- Zr6Rh5Pt (space group Immm): r²SCAN platinum electric field gradient (V_zz) 2.95 ×10²¹ V/m², EFG asymmetry parameter η at the Pt site 0.15
- ferroelectric orthorhombic ZrO2, Mn_i, growth conditions most conducive to defect formation: r2SCAN with HSE06 band edges ΔE_f(q = +3) with the Fermi energy at the VBM -5.82 eV, ΔE_f(q = +2) with the Fermi energy at the VBM -3.20 eV, ΔE_f(q = +1) with the Fermi energy at the VBM 0.15 eV, ΔE_f(q = 0) with the Fermi energy at the VBM 4.21 eV, ΔE_f(q = -1) with the Fermi energy at the VBM 8.43 eV, ΔE_f(q = -2) with the Fermi energy at the VBM 13.42 eV
- VP4 (space group C2/c): r²SCAN stiffness coefficient c46 -16.9 GPa
- ordered Ga0.5Al0.5PO4 (space group C2), absolute temperature 300 K: r²SCAN phonon frequency below which 50% of the heat is carried 62 1/cm, phonon frequency below which 90% of the heat is carried 156 1/cm